{"compound": "1T'-TaTe2", "space_group": "C2/m", "system": "neutral Te vacancy (site 1 of 3), 27-atom cell", "method": "PBE+D3(BJ)", "mean radial shift ⟨Δr⟩ of the defect's first neighbours (negative if inward) [Å]": -0.021, "largest atomic shift in the host crystal [Å]": 0.151}
{"compound": "β1-ZnNi", "space_group": "P4/mmm", "method": "RPBE", "electronic density of states near the Fermi level (within about 0.2 eV) [states/eV per atom]": 0.295}